Relaxed structures from a DFT study of interstitial Ga at the 30° Shockley partial in Si (Fd-3m)

They can include metastable forms and reference structures, such as a clean host or a free molecule. Learned potentials proposed many of the starting structures, and made any amorphous part.

The defect in the perfect supercell (GaSi576, charge -1), relaxed in r2SCAN:
577
Lattice="20.0042 -18.8602 0 20.0042 18.8602 0 0 0 15.3993" pbc="T T T"
Si 20.005 -16.501 0.001
Si 22.227 -15.718 0.003
Si 15.561 -13.351 0.001
Si 22.226 -13.36 0.003
Si 17.784 -12.569 0.002
Si 24.448 -12.576 0.005
Si 11.114 -10.211 0
Si 17.783 -10.213 0.002
Si 24.437 -10.217 0.007
Si 13.337 -9.427 0.001
Si 20.005 -9.429 0.003
Si 26.655 -9.43 0.014
Si 13.338 -7.071 0.002
Si 20.005 -7.072 0.003
Si 26.662 -7.071 0.003
Si 8.891 -6.286 0
Si 15.561 -6.287 0.002
Si 22.227 -6.286 0.003
Si 28.884 -6.282 0.021
Si 8.892 -3.929 0.001
Si 15.561 -3.931 0.003
Si 22.227 -3.929 0.002
Si 4.445 -3.145 0
Si 11.115 -3.146 0.002
Si 17.784 -3.146 0.003
Si 24.448 -3.141 0.001
Si 31.09 -3.07 0.038
Si 4.445 -0.788 0.001
Si 11.115 -0.789 0.003
Si 17.784 -0.79 0.002
Si 24.448 -0.783 -0.001
Si 37.786 -0.781 -0.001
Si 31.103 -0.727 0.019
Si 0.002 0 0
Si 6.668 -0.005 0.003
Si 13.339 -0.007 0.004
Si 20.005 -0.002 0.001
Si 26.669 0.005 -0.001
Si 33.342 0.019 0.002
Si 13.339 2.349 0.004
Si 6.666 2.352 0.004
Si 20.005 2.355 0
Si 33.341 2.374 0.001
Si 8.89 3.133 0.004
Si 15.563 3.131 0.004
Si 22.227 3.144 -0.001
Si 28.891 3.155 -0.001
Si 35.566 3.153 0.001
Si 8.884 5.489 0.006
Si 15.566 5.486 0.007
Si 28.893 5.511 -0.002
Si 11.113 6.255 0.01
Si 17.785 6.281 0
Si 31.117 6.292 -0.001
Si 11.1 8.611 0.022
Si 17.786 8.638 0.002
Si 13.362 9.375 0.044
Si 13.361 11.769 0.047
Si 26.673 11.79 -0.001
Si 22.226 14.93 -0.001
Si 18.893 -15.715 1.926
Si 18.893 -13.358 1.927
Si 25.559 -13.363 1.929
Si 14.448 -12.568 1.926
Si 21.115 -12.574 1.928
Si 14.449 -10.211 1.926
Si 21.111 -10.216 1.93
Si 27.776 -10.223 1.929
Si 10.002 -9.427 1.924
Si 16.672 -9.428 1.927
Si 23.331 -9.43 1.932
Si 10.004 -7.07 1.925
Si 16.672 -7.072 1.928
Si 23.334 -7.072 1.929
Si 29.999 -7.081 1.933
Si 12.226 -6.287 1.926
Si 18.895 -6.288 1.928
Si 25.555 -6.285 1.93
Si 32.212 -6.283 1.937
Si 5.557 -3.929 1.925
Si 12.227 -3.93 1.927
Si 18.895 -3.932 1.927
Si 25.559 -3.927 1.926
Si 32.229 -3.92 1.92
Si 7.78 -3.145 1.926
Si 14.45 -3.147 1.928
Si 21.116 -3.144 1.927
Si 27.781 -3.139 1.925
Si 34.451 -3.137 1.923
Si 1.112 -0.786 1.925
Si 7.78 -0.789 1.928
Si 14.45 -0.791 1.928
Si 21.116 -0.787 1.926
Si 27.781 -0.779 1.924
Si 34.451 -0.778 1.923
Si 3.335 -0.001 1.926
Si 10.004 -0.005 1.929
Si 16.673 -0.007 1.928
Si 23.338 0.001 1.924
Si 29.994 0.035 1.94
Si 36.675 0.004 1.923
Si 16.674 2.349 1.929
Si 3.334 2.356 1.927
Si 10.003 2.351 1.93
Si 23.338 2.358 1.923
Si 30 2.385 1.932
Si 36.675 2.362 1.925
Si 5.557 3.14 1.929
Si 12.228 3.13 1.931
Si 18.894 3.139 1.925
Si 25.56 3.147 1.923
Si 32.228 3.154 1.926
Si 12.229 5.485 1.936
Si 18.896 5.497 1.925
Si 25.561 5.504 1.923
Si 32.229 5.51 1.925
Si 7.777 6.281 1.93
Si 14.457 6.253 1.939
Si 21.117 6.286 1.923
Si 27.782 6.293 1.924
Si 21.118 8.644 1.923
Si 27.784 8.65 1.923
Si 9.993 9.422 1.936
Si 16.684 9.428 1.929
Si 23.339 9.431 1.922
Si 16.674 11.787 1.926
Si 23.339 11.789 1.923
Si 18.895 12.574 1.922
Si 25.561 12.575 1.924
Si 18.892 14.932 1.923
Si 21.115 15.717 1.923
Si 14.482 8.601 1.978
Si 11.114 -10.211 3.85
Si 8.892 -6.286 3.85
Si 28.893 -3.927 3.848
Si 35.562 -3.926 3.847
Si 4.446 -3.144 3.85
Si 31.114 -3.138 3.848
Si 24.448 -0.784 3.85
Si 31.115 -0.777 3.847
Si 37.786 -0.784 3.848
Si 0.001 0 3.849
Si 26.668 0.004 3.849
Si 33.339 0.006 3.848
Si 20.006 2.355 3.849
Si 26.67 2.362 3.849
Si 33.34 2.363 3.849
Si 22.227 3.144 3.848
Si 35.563 3.147 3.849
Si 22.228 5.501 3.847
Si 17.785 6.283 3.85
Si 24.449 6.289 3.847
Si 31.117 6.293 3.85
Si 24.452 8.646 3.847
Si 20.012 9.43 3.849
Si 26.672 9.435 3.847
Si 20.006 11.787 3.848
Si 26.673 11.791 3.848
Si 15.558 12.576 3.846
Si 22.229 12.574 3.847
Si 22.227 14.931 3.848
Si 17.781 15.719 3.847
Si 20.005 -16.502 3.851
Si 22.227 -15.718 3.852
Si 15.559 -13.356 3.85
Si 22.227 -13.36 3.853
Si 17.782 -12.572 3.852
Si 24.449 -12.575 3.853
Si 17.78 -10.215 3.853
Si 24.447 -10.217 3.853
Si 13.337 -9.427 3.851
Si 20.002 -9.43 3.854
Si 26.669 -9.431 3.854
Si 13.338 -7.071 3.852
Si 20.004 -7.073 3.853
Si 26.668 -7.073 3.852
Si 15.56 -6.288 3.852
Si 22.225 -6.286 3.853
Si 28.888 -6.285 3.854
Si 8.892 -3.929 3.851
Si 15.561 -3.932 3.853
Si 22.227 -3.929 3.852
Si 11.115 -3.146 3.852
Si 17.784 -3.148 3.852
Si 24.448 -3.142 3.851
Si 4.446 -0.786 3.851
Si 11.116 -0.79 3.853
Si 17.785 -0.793 3.851
Si 6.669 -0.002 3.852
Si 13.339 -0.008 3.854
Si 20.005 -0.002 3.85
Si 13.34 2.347 3.855
Si 6.669 2.355 3.853
Si 8.892 3.139 3.853
Si 15.565 3.127 3.857
Si 28.888 3.16 3.855
Si 8.891 5.496 3.854
Si 15.568 5.481 3.861
Si 28.892 5.514 3.852
Si 11.114 6.279 3.854
Si 11.115 8.637 3.854
Si 17.791 8.642 3.852
Si 13.335 9.427 3.857
Si 13.338 11.787 3.85
Si 18.893 -15.716 5.775
Si 18.893 -13.358 5.776
Si 25.561 -13.361 5.778
Si 14.447 -12.571 5.775
Si 21.116 -12.574 5.777
Si 14.447 -10.213 5.776
Si 21.115 -10.216 5.777
Si 27.782 -10.219 5.777
Si 10.002 -9.426 5.774
Si 16.669 -9.43 5.777
Si 23.337 -9.43 5.777
Si 10.003 -7.069 5.775
Si 16.671 -7.073 5.778
Si 23.336 -7.073 5.777
Si 30.006 -7.074 5.774
Si 12.226 -6.286 5.776
Si 18.893 -6.288 5.778
Si 25.558 -6.286 5.777
Si 32.227 -6.283 5.771
Si 5.557 -3.928 5.775
Si 12.227 -3.93 5.777
Si 18.894 -3.932 5.778
Si 25.56 -3.928 5.775
Si 32.228 -3.925 5.772
Si 7.78 -3.144 5.776
Si 14.45 -3.148 5.778
Si 21.116 -3.144 5.776
Si 27.782 -3.14 5.773
Si 34.45 -3.139 5.771
Si 1.112 -0.786 5.774
Si 7.781 -0.787 5.777
Si 14.451 -0.793 5.778
Si 21.116 -0.787 5.775
Si 27.782 -0.783 5.772
Si 34.451 -0.781 5.772
Si 3.335 -0.001 5.775
Si 10.004 -0.004 5.777
Si 16.675 -0.013 5.777
Si 23.337 0.001 5.774
Si 30.004 0.005 5.772
Si 36.674 0.002 5.773
Si 16.678 2.341 5.776
Si 3.335 2.357 5.776
Si 10.004 2.354 5.778
Si 23.337 2.359 5.773
Si 30.005 2.364 5.772
Si 36.674 2.36 5.774
Si 5.557 3.141 5.777
Si 12.227 3.136 5.778
Si 18.896 3.139 5.774
Si 25.558 3.147 5.772
Si 32.227 3.149 5.773
Si 12.227 5.493 5.777
Si 18.897 5.497 5.773
Si 25.56 5.505 5.772
Si 32.228 5.506 5.774
Si 7.779 6.284 5.777
Si 14.449 6.28 5.776
Si 21.119 6.286 5.773
Si 27.779 6.299 5.773
Si 14.451 8.639 5.773
Si 21.124 8.644 5.771
Si 27.782 8.654 5.773
Si 10 9.428 5.776
Si 16.672 9.43 5.771
Si 23.343 9.432 5.772
Si 16.671 11.788 5.771
Si 23.341 11.789 5.772
Si 18.893 12.574 5.771
Si 25.562 12.575 5.773
Si 18.893 14.932 5.772
Si 21.116 15.717 5.773
Si 20.005 -16.502 7.7
Si 22.228 -15.717 7.701
Si 15.559 -13.356 7.7
Si 22.227 -13.36 7.702
Si 17.782 -12.572 7.7
Si 24.449 -12.575 7.702
Si 11.114 -10.211 7.699
Si 17.781 -10.215 7.701
Si 24.447 -10.217 7.702
Si 13.336 -9.427 7.7
Si 20.003 -9.43 7.701
Si 26.669 -9.43 7.7
Si 13.337 -7.071 7.701
Si 20.004 -7.073 7.702
Si 26.67 -7.073 7.7
Si 8.892 -6.286 7.7
Si 15.56 -6.288 7.702
Si 22.226 -6.286 7.702
Si 28.89 -6.284 7.695
Si 8.892 -3.929 7.701
Si 15.561 -3.932 7.703
Si 22.227 -3.929 7.701
Si 28.894 -3.925 7.698
Si 35.563 -3.926 7.695
Si 4.446 -3.143 7.699
Si 11.115 -3.146 7.702
Si 17.784 -3.148 7.703
Si 24.449 -3.141 7.699
Si 31.115 -3.138 7.697
Si 4.446 -0.786 7.7
Si 11.115 -0.789 7.702
Si 17.785 -0.793 7.703
Si 24.448 -0.784 7.698
Si 31.116 -0.778 7.697
Si 37.786 -0.784 7.697
Si 0.001 0.001 7.698
Si 6.67 -0.002 7.701
Si 13.339 -0.007 7.702
Si 20.005 -0.002 7.7
Si 26.669 0.004 7.696
Si 33.339 0.006 7.696
Si 13.34 2.349 7.7
Si 6.669 2.355 7.702
Si 20.006 2.355 7.699
Si 26.67 2.362 7.697
Si 33.34 2.364 7.697
Si 8.892 3.139 7.702
Si 15.565 3.127 7.696
Si 22.227 3.144 7.699
Si 35.563 3.147 7.698
Si 28.889 3.159 7.691
Si 8.891 5.497 7.701
Si 15.568 5.482 7.69
Si 22.228 5.501 7.698
Si 28.892 5.514 7.694
Si 11.114 6.279 7.7
Si 17.785 6.283 7.697
Si 24.45 6.289 7.698
Si 31.117 6.293 7.697
Si 11.115 8.636 7.696
Si 17.793 8.642 7.69
Si 24.452 8.646 7.698
Si 13.334 9.428 7.689
Si 20.012 9.43 7.693
Si 26.673 9.435 7.699
Si 13.338 11.788 7.693
Si 20.009 11.788 7.693
Si 26.673 11.791 7.699
Si 15.559 12.576 7.695
Si 22.23 12.574 7.696
Si 22.228 14.932 7.698
Si 17.782 15.718 7.696
Si 18.894 -15.715 9.624
Si 18.893 -13.358 9.625
Si 25.559 -13.363 9.626
Si 14.448 -12.568 9.624
Si 21.116 -12.573 9.626
Si 14.448 -10.211 9.625
Si 21.112 -10.216 9.625
Si 27.776 -10.223 9.625
Si 10.003 -9.427 9.624
Si 16.672 -9.428 9.626
Si 23.332 -9.43 9.623
Si 10.003 -7.07 9.625
Si 16.672 -7.072 9.627
Si 23.336 -7.072 9.626
Si 30.002 -7.081 9.616
Si 12.226 -6.287 9.626
Si 18.895 -6.288 9.628
Si 25.558 -6.283 9.623
Si 32.215 -6.283 9.609
Si 5.557 -3.928 9.624
Si 12.226 -3.93 9.627
Si 18.895 -3.932 9.627
Si 25.56 -3.926 9.624
Si 32.231 -3.919 9.624
Si 7.78 -3.145 9.626
Si 14.45 -3.147 9.627
Si 21.116 -3.144 9.626
Si 27.782 -3.138 9.622
Si 34.452 -3.136 9.618
Si 1.113 -0.785 9.623
Si 7.78 -0.788 9.626
Si 14.45 -0.79 9.627
Si 21.116 -0.787 9.625
Si 27.781 -0.778 9.621
Si 34.452 -0.778 9.621
Si 3.335 -0.001 9.624
Si 10.003 -0.005 9.627
Si 16.673 -0.007 9.627
Si 23.338 0.001 9.623
Si 29.994 0.034 9.604
Si 36.676 0.004 9.621
Si 16.674 2.35 9.625
Si 3.334 2.356 9.626
Si 10.003 2.352 9.626
Si 23.338 2.358 9.623
Si 30 2.384 9.614
Si 36.675 2.362 9.623
Si 5.557 3.14 9.627
Si 12.227 3.133 9.625
Si 18.895 3.139 9.624
Si 25.559 3.147 9.622
Si 32.228 3.155 9.62
Si 12.228 5.488 9.62
Si 18.896 5.497 9.622
Si 25.561 5.504 9.622
Si 32.229 5.51 9.622
Si 7.777 6.281 9.626
Si 14.456 6.255 9.613
Si 21.117 6.286 9.622
Si 27.782 6.293 9.622
Si 14.485 8.603 9.565
Si 21.118 8.644 9.62
Si 27.784 8.65 9.623
Si 9.993 9.424 9.612
Si 16.688 9.429 9.614
Si 23.339 9.431 9.622
Si 16.678 11.788 9.614
Si 23.34 11.789 9.621
Si 18.899 12.574 9.618
Si 25.561 12.575 9.623
Si 18.893 14.932 9.621
Si 21.116 15.717 9.622
Si 20.005 -16.501 11.549
Si 15.561 -13.351 11.549
Si 11.114 -10.211 11.549
Si 24.438 -10.217 11.548
Si 26.657 -9.429 11.541
Si 26.665 -7.069 11.549
Si 8.891 -6.286 11.55
Si 28.889 -6.281 11.53
Si 35.56 -3.919 11.544
Si 4.445 -3.145 11.549
Si 24.449 -3.14 11.549
Si 31.093 -3.071 11.508
Si 4.445 -0.788 11.55
Si 24.449 -0.783 11.549
Si 37.787 -0.781 11.547
Si 31.104 -0.727 11.526
Si 0.002 0.001 11.547
Si 26.67 0.006 11.547
Si 33.342 0.019 11.542
Si 20.006 2.355 11.549
Si 26.671 2.363 11.547
Si 33.342 2.374 11.545
Si 22.227 3.144 11.548
Si 28.891 3.155 11.546
Si 35.567 3.154 11.547
Si 15.566 5.488 11.545
Si 22.227 5.501 11.547
Si 28.893 5.511 11.547
Si 11.113 6.255 11.55
Si 17.785 6.28 11.547
Si 24.449 6.289 11.547
Si 31.117 6.292 11.548
Si 11.101 8.614 11.528
Si 17.787 8.637 11.542
Si 24.45 8.646 11.547
Si 13.368 9.37 11.499
Si 20.008 9.429 11.545
Si 26.672 9.434 11.548
Si 13.368 11.769 11.493
Si 20.007 11.787 11.544
Si 26.673 11.79 11.548
Si 15.582 12.577 11.546
Si 22.229 12.573 11.546
Si 22.226 14.93 11.547
Si 17.782 15.719 11.547
Si 22.227 -15.718 11.55
Si 22.226 -13.36 11.551
Si 17.784 -12.569 11.55
Si 24.448 -12.576 11.551
Si 17.783 -10.213 11.551
Si 13.337 -9.427 11.55
Si 20.005 -9.429 11.552
Si 13.338 -7.071 11.551
Si 20.006 -7.072 11.552
Si 15.56 -6.287 11.552
Si 22.227 -6.285 11.551
Si 8.892 -3.929 11.551
Si 15.561 -3.931 11.552
Si 22.227 -3.928 11.55
Si 28.893 -3.918 11.551
Si 11.115 -3.146 11.552
Si 17.784 -3.146 11.552
Si 11.115 -0.789 11.552
Si 17.784 -0.79 11.551
Si 6.668 -0.005 11.551
Si 13.338 -0.006 11.552
Si 20.005 -0.002 11.55
Si 6.665 2.352 11.552
Si 13.339 2.35 11.551
Si 8.89 3.133 11.552
Si 15.562 3.132 11.55
Si 8.884 5.489 11.55
Si 18.903 -15.704 13.475
Si 18.898 -13.35 13.476
Si 25.547 -13.376 13.477
Si 14.449 -12.568 13.474
Si 21.12 -12.569 13.477
Si 27.707 -10.257 13.477
Si 14.449 -10.212 13.475
Si 21.116 -10.213 13.477
Si 10.002 -9.427 13.474
Si 16.672 -9.428 13.476
Si 23.337 -9.427 13.477
Si 10.003 -7.07 13.475
Si 16.672 -7.072 13.477
Si 23.338 -7.071 13.476
Si 29.941 -7.092 13.475
Si 12.226 -6.286 13.476
Si 18.895 -6.287 13.477
Si 25.559 -6.282 13.475
Ga 32.243 -5.944 13.475
Si 5.556 -3.929 13.474
Si 12.226 -3.93 13.477
Si 18.895 -3.931 13.477
Si 25.559 -3.925 13.474
Si 32.227 -3.631 13.473
Si 7.78 -3.145 13.476
Si 14.45 -3.146 13.477
Si 21.116 -3.143 13.476
Si 27.779 -3.135 13.472
Si 34.496 -3.073 13.47
Si 1.109 -0.788 13.474
Si 7.78 -0.788 13.476
Si 14.45 -0.79 13.477
Si 21.116 -0.786 13.475
Si 27.781 -0.777 13.473
Si 34.475 -0.729 13.471
Si 3.332 -0.005 13.475
Si 10.003 -0.005 13.477
Si 16.673 -0.006 13.477
Si 23.338 0.001 13.474
Si 29.999 0.02 13.472
Si 36.695 0.032 13.472
Si 3.329 2.351 13.476
Si 10.002 2.351 13.477
Si 16.673 2.35 13.476
Si 23.338 2.359 13.473
Si 30.003 2.375 13.472
Si 36.685 2.382 13.473
Si 5.55 3.13 13.477
Si 12.227 3.13 13.478
Si 18.894 3.14 13.475
Si 25.559 3.147 13.472
Si 32.228 3.152 13.473
Si 12.227 5.485 13.478
Si 18.895 5.497 13.473
Si 25.561 5.505 13.472
Si 32.229 5.509 13.473
Si 7.765 6.255 13.478
Si 14.455 6.257 13.477
Si 21.116 6.286 13.472
Si 27.782 6.294 13.473
Si 14.472 8.611 13.473
Si 21.117 8.643 13.471
Si 27.783 8.65 13.473
Si 9.934 9.365 13.477
Si 16.684 9.421 13.471
Si 23.339 9.431 13.472
Si 12.191 10.583 13.454
Si 16.681 11.779 13.469
Si 23.339 11.788 13.472
Si 18.899 12.573 13.47
Si 25.561 12.574 13.473
Si 18.891 14.931 13.472
Si 21.114 15.715 13.472
Si 28.891 -3.917 15.395
Si 35.559 -3.921 15.396
Si 26.671 2.363 15.398
Si 22.227 5.501 15.397
Si 24.449 6.289 15.397
Si 24.45 8.646 15.397
Si 20.007 9.429 15.396
Si 26.672 9.434 15.398
Si 20.005 11.787 15.397
Si 15.577 12.576 15.389
Si 22.228 12.573 15.397
Si 17.781 15.719 15.396
